rhombohedral ZnPd$_{2}$CoSc$_{4}$ (space group #166), neutral scandium-site vacancy (next to 3 Co, 4 Pd, 6 Sc and 1 Zn), 32-atom cell | BEEF-vdW | electronic density of states near the Fermi level (within about 0.4 eV): 0.687 states/eV per atom